With r2SCAN meta-GGA, we obtain for Rb2ZnH4 (space group Pnma, No. 62) a crystallographic density D_x of 3.10 g/cc, an energy relative to competing phases of -45 meV atom⁻¹ and a cohesive energy E_c of 2.08 eV/atom.
With r2SCAN+rVV10, we obtain for SbPSe3 (space group Cc, No. 9) a crystallographic density D_x of 4.80 g/cc, an energy relative to competing phases of 89 meV atom⁻¹ and a cohesive energy E_c of 3.00 eV/atom.